Computed values

Calculations on C23H15NO in P-1 with r2SCAN+rVV10 yield an average C Bader charge of 0.06 e, an average H Bader charge of 0.07 e, an average O Bader charge of -1.18 e and an average N Bader charge of -1.22 e.
With DFT (r2SCAN), we obtain for orthorhombic La-Rh-Zn-In compound LaRhZnIn3 in Pmma an average La Bader charge of 1.39 e, an average Rh Bader charge of -1.08 e, an average Zn Bader charge of 0.08 e and an average In Bader charge of -0.13 e.
With r2SCAN+rVV10, we obtain for triclinic C11H10Cl2CuIN2S2 in P-1 an average Cl Bader charge of -0.25 e.
With r2SCAN+U+rVV10, we obtain for monoclinic chromium fluoride (CrF4) in C2/c an average Cr Bader charge of 2.32 e and an average F Bader charge of -0.58 e.
With DFT (r2SCAN), we obtain for hexagonal zirconium chromium boride (Zr2CrB6) in P6/mmm an average Zr Bader charge of 1.66 e, an average Cr Bader charge of 1.07 e and an average B Bader charge of -0.73 e.
With DFT (r2SCAN), we obtain for monoclinic barium palladium gold phosphide (Ba8PdAu2P) in P2/m an average Ba Bader charge of 0.93 e, an average Pd Bader charge of -1.84 e, an average Au Bader charge of -1.82 e and an average P Bader charge of -1.98 e.
With DFT (r2SCAN), we obtain for rhombohedral calcium iridium germanide (CaIr3Ge7) in R-3c an average Ca Bader charge of 1.43 e, an average Ir Bader charge of -1.02 e and an average Ge Bader charge of 0.23 e.
With r2SCAN+rVV10, we obtain for hexagonal MoSeS in P-6m2 an average Mo Bader charge of 1.18 e, an average Se Bader charge of -0.51 e and an average S Bader charge of -0.67 e.
With r2SCAN+rVV10, we obtain for triclinic C17H16Br2N2 in P-1 an average C Bader charge of 0.10 e, an average H Bader charge of 0.04 e, an average N Bader charge of -1.11 e and an average Br Bader charge of -0.11 e.
With DFT (r2SCAN), we obtain for Sc4MgPdZn2 in R-3m an average Sc Bader charge of 1.40 e, an average Mg Bader charge of 1.11 e, an average Pd Bader charge of -2.16 e and an average Zn Bader charge of -2.27 e.
With r2SCAN+rVV10, we obtain for monoclinic thallium ruthenium chloride (Tl3RuCl7) in Cm an average Tl Bader charge of 0.77 e, an average Ru Bader charge of 1.39 e and an average Cl Bader charge of -0.53 e.
Calculations on orthorhombic V-Rh-Sn compound V12RhSn3 in Pmmm with DFT (r2SCAN) yield an average V Bader charge of 0.47 e, an average Rh Bader charge of -1.93 e and an average Sn Bader charge of -1.24 e.